Simulation summary

Crystal & Symmetry & Case & Theory & Remark & Result \\
\hline
rutile SnO2 & P42/mnm & In on Sn's site next to Nb on Sn's site, charge +1, spin 1/2, about Cs symmetry, nucleus: Sn with 6 O at 1.99 to 2.16 Å, 2.16 Å from the atom with the most spin & HSE06 hybrid DFT & - & integrated spin magnetization in the atom's Voronoi volume -0.006 electrons; s-orbital spin population in the atom's PAW sphere -0.003 electrons; integrated p spin density inside the atomic PAW sphere -0.006 electrons; d-orbital spin population in the atom's PAW sphere -0.003 electrons; f-orbital spin population in the atom's PAW sphere 0.001 electrons \\
baddeleyite-type hafnia & - & Rh interstitial defect (Rh$_{i}$), charge +2, spin 1/2, about Ci symmetry, nucleus: Hf with 7 O at 2.04 to 2.25 Å and 1 Rh at 2.57 Å, 2.57 Å from the atom with the most spin, mean of 2 alike & r2SCAN on HSE06 geometries & - & integrated spin magnetization in the atom's Voronoi volume -0.003 electrons \\
zinc-blende silicon carbide & - & P–vacancy complex (P$_{Si}$–V$_{Si}$), 3C polytype, charge -1, spin 1, about Cs symmetry, nucleus: Si with 4 C at 1.82 to 1.91 Å, 1.82 Å from the atom with the most spin, mean of 2 alike & PBEsol on HSE06 geometries & - & integrated spin magnetization in the atom's Voronoi volume 0.008 electrons \\
baddeleyite (zirconium dioxide) & - & F–Si complex (F$_{O}$–Si$_{Zr}$), charge 0, spin 1/2, on the O site with 4 Zr at a mean 2.21 Å, about C1 symmetry, nucleus: Si with 3 O at 1.66 to 1.68 Å, part of the defect and with the most spin & DD-PBE0 on HSE06 geometries & this charge is never the stable one & integrated spin magnetization in the atom's Voronoi volume 0.606 electrons \\
β-silicon nitride & - & Hf–Hf complex (Hf$_{Si}$–Hf$_{Si}$), charge -1, spin 1/2, about C1 symmetry, nucleus: Si with 4 N at 1.66 to 1.74 Å, 3.06 Å from the atom with the most spin & r2SCAN on HSE06 geometries & - & integrated spin magnetization in the atom's Voronoi volume 0.011 electrons \\
HZO (HfZrO$_4$) & Pc & Hf-site Mn (Mn$_{Hf}$), polar orthorhombic phase, Hf and Zr in alternate (001) planes, charge -1, spin 2, about C1 symmetry, nucleus: Mn with 6 O at 1.93 to 2.44 Å, part of the defect and with the most spin & HSE06 hybrid DFT & - & integrated spin magnetization in the atom's Voronoi volume 3.862 electrons; s-orbital spin population in the atom's PAW sphere 0.029 electrons; integrated p spin density inside the atomic PAW sphere 0.027 electrons; d-orbital spin population in the atom's PAW sphere 3.768 electrons \\
C & Fd-3m & Co on C's site, charge 0, spin 1/2, about C2v symmetry, nucleus: C with 3 C at 1.48 to 1.52 Å and 1 Co at 1.73 Å, 1.73 Å from the atom with the most spin, mean of 2 alike & r2SCAN on HSE06 geometries & - & integrated spin magnetization in the atom's Voronoi volume 0.152 electrons \\
quartz (silicon dioxide) & P3$_2$21 & Mg–S complex (Mg$_{Si}$–S$_{O}$), charge -1, spin 1/2, about C1 symmetry, nucleus: Si with 3 O at 1.61 Å and 1 S at 2.08 Å, 2.08 Å from the atom with the most spin & DD-PBE0 on HSE06 geometries & - & integrated spin magnetization in the atom's Voronoi volume 0.020 electrons \\
beta-Ga2O3 & C2/m & C on O's site next to Sn on Ga's site, charge 0, spin 1/2, on the Ga site with 6 O at a mean 2.00 Å and the O site with 3 Ga at a mean 1.87 Å, about Cs symmetry, nucleus: Sn with 1 C at 2.01 Å and 5 O at 2.05 to 2.18 Å, part of the defect, 2.01 Å from the atom with the most spin & HSE06 hybrid DFT & this charge is never the stable one & integrated spin magnetization in the atom's Voronoi volume 0.008 electrons; s-orbital spin population in the atom's PAW sphere -0.014 electrons; d-orbital spin population in the atom's PAW sphere 0.014 electrons; f-orbital spin population in the atom's PAW sphere 0.008 electrons \\
hafnon (hafnium orthosilicate) & - & La–Y complex (La$_{Hf}$–Y$_{Hf}$), charge 0, spin 1, about C1 symmetry, nucleus: Y with 8 O at 2.19 to 2.60 Å, part of the defect, 5.77 Å from the atom with the most spin & PBEsol on HSE06 geometries & the defect's images may have set the spin's place & integrated spin magnetization in the atom's Voronoi volume 0.000 electrons \\
indium(III) phosphide (InP) & - & Sn–vacancy complex (Sn$_{In}$–V$_{P}$), charge +1, spin 1/2, about Cs symmetry, nucleus: In with 4 P at 2.55 to 2.57 Å, 7.22 Å from the atom with the most spin & DD-PBE0 on HSE06 geometries & this charge is never the stable one & integrated spin magnetization in the atom's Voronoi volume 0.007 electrons \\
silicon (Si) & - & Pt–S complex (Pt$_{Si}$–S$_{Si}$), charge -1, spin 1/2, about Cs symmetry, nucleus: Si with 1 S at 2.20 Å and 3 Si at 2.32 to 2.39 Å, 3.73 Å from the atom with the most spin, mean of 2 alike & r2SCAN on HSE06 geometries & this charge is never the stable one & integrated spin magnetization in the atom's Voronoi volume 0.011 electrons \\
zinc-blende SiGe & - & Si-site Ir (Ir$_{Si}$), an ordered alloy, charge 0, spin 1/2, about C3v symmetry, nucleus: Ge with 1 Ir at 2.39 Å and 3 Si at 2.39 Å, 2.39 Å from the atom with the most spin & r2SCAN on HSE06 geometries & - & integrated spin magnetization in the atom's Voronoi volume 0.159 electrons \\
rutile (titania) & - & Ti-site Os (Os$_{Ti}$), charge +3, spin 1/2, about D2h symmetry, nucleus: Ti with 6 O at 1.85 to 2.07 Å, 3.07 Å from the atom with the most spin, mean of 2 alike & PBEsol on HSE06 geometries & - & integrated spin magnetization in the atom's Voronoi volume 0.017 electrons \\
hexagonal La2O3 & P-3m1 & Si on La's site next to Y on La's site, charge 0, spin 1/2, about Cs symmetry, nucleus: La with 7 O at 2.39 to 2.88 Å, 3.69 Å from the atom with the most spin, mean of 2 alike & DD-PBE0 on HSE06 geometries & this charge is never the stable one & integrated spin magnetization in the atom's Voronoi volume 0.117 electrons \\
gallium(III) nitride (GaN) & - & Ga-site Au (Au$_{Ga}$), charge 0, spin 1, about Cs symmetry, nucleus: Ga with 4 N at 1.93 to 1.95 Å, 3.32 Å from the atom with the most spin, mean of 2 alike & PBEsol on HSE06 geometries & the ground state is unsure & integrated spin magnetization in the atom's Voronoi volume 0.002 electrons \\
gallium(III) phosphide (GaP) & - & Ga-site Ru (Ru$_{Ga}$), charge -1, spin 1, about C3v symmetry, nucleus: Ga with 4 P at 2.34 to 2.37 Å, 3.85 Å from the atom with the most spin, mean of 6 alike & r2SCAN on HSE06 geometries & the ground state is unsure & integrated spin magnetization in the atom's Voronoi volume 0.029 electrons \\
aluminum nitride (AlN) & - & O–Si complex (O$_{N}$–Si$_{Al}$), charge +1, spin 1/2, about Cs symmetry, nucleus: Si with 3 N at 1.78 Å, part of the defect and with the most spin & HSE06 hybrid DFT & this charge is never the stable one & integrated spin magnetization in the atom's Voronoi volume 0.504 electrons; s-orbital spin population in the atom's PAW sphere 0.096 electrons; integrated p spin density inside the atomic PAW sphere 0.174 electrons; d-orbital spin population in the atom's PAW sphere 0.008 electrons \\
gallium(III) arsenide (GaAs) & - & Ga-site Pt (Pt$_{Ga}$), charge +1, spin 1, about Cs symmetry, nucleus: As with 4 Ga at 2.45 to 2.46 Å, 6.16 Å from the atom with the most spin, mean of 2 alike & r2SCAN on HSE06 geometries & the ground state is unsure; sensitive to the k-mesh & integrated spin magnetization in the atom's Voronoi volume 0.027 electrons \\
germanium (Ge) & - & vacancy–H complex (V$_{Ge}$–H$_{i}$), at the measured lattice, charge 0, spin 1/2, about Cs symmetry, nucleus: Ge with 3 Ge at 2.46 to 2.48 Å and 1 H at 2.75 Å, with the most spin & PBEsol on HSE06 geometries & probably depends on the cell's size; sensitive to the k-mesh & integrated spin magnetization in the atom's Voronoi volume 0.195 electrons \\